Computed values

r2SCAN meta-GGA gives ThCr2Si2-type PrCo2P2 a number of electrons in occupied 5d states per Pr atom of 2.4, a mean energy of the filled praseodymium 5d states measured from the Fermi level of -3.05 eV, a number of electrons in occupied 3d states per Co atom of 8.0, a mean energy of the filled cobalt 3d states measured from the Fermi level of -2.32 eV, a number of electrons in occupied 3p states per P atom of 3.7 and a mean energy of the filled phosphorus 3p states measured from the Fermi level of -4.63 eV.
r2SCAN+rVV10 predicts that Y3ZrBi5 [#193] has a number of electrons in occupied 4d states per Y atom of 2.0, a number of electrons in occupied 4d states per Zr atom of 3.1, a mean energy of the filled zirconium 4d states measured from the Fermi level of -2.12 eV, a number of electrons in occupied 6s states per Bi atom of 1.7, a mean energy of the filled bismuth 6s states measured from the Fermi level of -11.09 eV and a number of electrons in occupied 6p states per Bi atom of 3.6.